Computed values

An O atom (bonded to 1 Ga and 2 Zn; to 1 In, 1 Ga and 2 Zn without the defect; 2.46 Å from the defect) at an O vacancy (charge +2; the missing O was bonded to 1 Ga and 2 Zn; nearest metals Zn at 2.2 Å, Zn at 2.4 Å, Ga at 2.5 Å, Ga at 2.7 Å and Ga at 2.7 Å) in amorphous InGaZnO4 quenched at 270 K/ps was studied in DFT-r2SCAN (remark: such values missed their lab check; a learned potential made the glass; includes a lasting rearrangement of the glass), where its ¹⁷O C_Q equals 5.29 MHz and its electric-field-gradient (EFG) asymmetry η equals 0.19.